Formula & Space group & Case & Functional & Remark & Energy of formation [eV] \\
\hline
rhombohedral GaAl₄N₅ & R3m, rhombohedral & neutral Ga_Al defect (site 4 of 4), supercell size: 40 atoms, reference: pure elements & r2SCAN+rVV10 & doubtful: it includes the strain energy of another functional's geometry & 1.9 \\
InGaSSe & P-6m2 & neutral S vacancy, 32-atom cell, from the pure elements & r2SCAN+D4 & doubtful: it includes the strain energy of another functional's geometry & 2.6 \\
rhombohedral manganese(II) selenide & R-3m, rhombohedral & neutral Seᵢ defect, 28-atom supercell, Se-rich conditions & PET-OMat-S (machine-learned potential) & - & 1.9 \\
Hf3ZrO8 & I-42m & neutral O vacancy (10-fold site), 24-atom cell, from the pure elements & MACE-MPA-0 (machine-learned potential) & - & 5.8 \\